compound	space group	case	method	remark	result
CdAlSbSe	Pca21	neutral Se-site vacancy, Se-rich	r²SCAN+rVV10	-	defect formation energy 3.28 eV
niobium monophosphide (NbP)	I41md	interstitial S atom	DFT-r2SCAN	-	E_bind (single S interstitial) -3.97 eV; ΔV on adding one S atom 19.4 Å^3; net spin moment change of the simulation cell after inserting one sulfur atom 0.00 μB
Hf2NbIn	Cmcm	interstitial O atom	DFT-r2SCAN	-	E_bind (single O interstitial) 5.07 eV; ΔV on adding one O atom 3.3 Å^3; net spin moment change of the simulation cell after inserting one oxygen atom 0.00 μB
Tm2PbTe	R-3m	-	r²SCAN+rVV10	4f moments left out	magnetic moment per atom 0.00 μB per atom
Na2Ni7O14	P-1	-	r²SCAN+U	-	calculated smallest direct band-gap energy E_g,dir 0.79 eV
(10-11)-oriented Y3In surface	P63/mmc	-	DFT-r2SCAN	-	surface energy σ 1.10 J/m^2
KLa2Te3	P-3m1	-	r²SCAN+rVV10	-	ρ 5.29 g/cm³; signed distance to the hull of all other phases (positive above) 9 meV/atom; cohesive energy per atom 4.58 eV per atom; N(E_F) 0.34 per eV per atom
Ag2HgGeSe3S	Pmn21	-	r²SCAN+rVV10	-	ρ 6.24 g/cm³; signed distance to the hull of all other phases (positive above) 14 meV/atom; cohesive energy per atom 3.03 eV per atom
trinickel boride (Ni3B)	Pnma	(011) surface plane, no spin	DFT-r2SCAN	-	surface energy σ 2.49 J/m^2
ZrIr	Cmcm	(010) surface	RPBE	-	E_ads(H) from RPBE -0.69 eV; E_ads of CO (RPBE) -1.446 eV; RPBE adsorption energy of H relative to that of CO 0.76 eV
(101)-oriented LaPt2Ge2 surface	P4/nmm	-	r²SCAN+rVV10	-	surface energy σ 1.45 J/m^2
GdCu5In	Pnma	-	DFT-r2SCAN	-	heat of formation -0.23 eV per atom
orthorhombic strontium zirconium trioxide	Pnma	-	DFT-r2SCAN	-	magnetic moment per atom 0.00 μB per atom
HfWO4	P2/c	-	r²SCAN+rVV10	-	ρ 10.11 g/cm³; signed distance to the hull of all other phases (positive above) 218 meV/atom; cohesive energy per atom 7.20 eV per atom; N(E_F) 0.02 per eV per atom
Li2MnSnO4	I-4m2	-	DFT-r2SCAN	-	maximum on-site magnetic moment 4.11 μB; saturation magnetisation μ_0M_s 0.00 T; energetic preference for ferromagnetism over the lowest-lying alternative ordering -59 meV per magnetic atom
In4SnS4	Pa-3	-	DFT-r2SCAN	-	interband spacing to the next-higher band at the electron band edge 0.93 eV; minimum energy spacing between the highest and second-highest valence bands near the band edge 0.00 eV; minimum eigenvalue of the hole effective-mass tensor 1.58 m_0; hole effective mass in the heaviest direction 1.58 m_0; absolute VBM offset between spin channels 0.00 eV; splitting between the top two valence bands at the VBM 0.00 eV
Mg2AsN3	Cmc21	-	DFT-HSE06	-	heat of formation -0.54 eV per atom
(20-1)-oriented Zr5N2 surface	C2/c	-	DFT-r2SCAN	-	r2SCAN molecular adsorption energy of H2O -1.06 eV
Ti6VO12	R-3	-	DFT-r2SCAN	-	ρ 4.64 g/cm³; signed distance to the hull of all other phases (positive above) 41 meV/atom; cohesive energy per atom 6.68 eV per atom; N(E_F) 0.37 per eV per atom
Zn2SiS4	I-4	-	DFT-r2SCAN	-	mean atomic volume 20.0 Å³ per atom
(101)-oriented chalcopyrite copper aluminum selenide surface	-	-	DFT-r2SCAN	-	surface energy σ 0.48 J/m^2
Sc3GeS2	Immm	-	DFT-r2SCAN	-	ρ 3.99 g/cm³; signed distance to the hull of all other phases (positive above) -11 meV/atom; cohesive energy per atom 5.41 eV per atom; N(E_F) 0.29 per eV per atom
ScZr2Bi	Cmcm	-	DFT-PBEsol	-	bulk modulus B 83 GPa
Li4Ni3V3Sb2O16	Cm	-	r²SCAN+U	-	ρ 4.98 g/cm³; signed distance to the hull of all other phases (positive above) 44 meV/atom
K2NiF4-type calcium orthosilicate	-	interstitial Li atom	the study of a defect (r²SCAN, against HSE06's band edges, with one trapped carrier's self-interaction removed)	-	defect formation energy for a midgap Fermi level, minimized over the allowed atomic chemical potentials 1.86 eV; formation energy of the interstitial with the Fermi level at midgap, referenced to the pure element 1.10 eV
AcAu2Cd4	I4/mmm	(310) surface	DFT-r2SCAN	-	surface energy σ 0.61 J/m^2
Zr2NbC3	P-3m1	-	DFT-r2SCAN	-	magnetic moment per atom 0.00 μB per atom
ordered Ba1.75Sr0.25NbVO6	I-42m	-	DFT-HSE06	-	heat of formation -3.00 eV per atom
olivine-type NaSmGeO4	-	neutral O-site vacancy, O-rich	DFT-r2SCAN	-	defect formation energy 3.98 eV
SrV10O15	Cmce	-	DFT-r2SCAN	-	ρ 5.13 g/cm³; signed distance to the hull of all other phases (positive above) -12 meV/atom; cohesive energy per atom 6.18 eV per atom
Ba2Ge2Te5	Pna21	-	the study of doping limits (r²SCAN+rVV10, against HSE06's band edges)	-	upper limit of the Fermi level under n-type doping, measured down from the CBM -0.13 eV
stibnite-type bismuth sulphide	-	neutral S-site vacancy, S-rich	r²SCAN+rVV10	-	defect formation energy 1.89 eV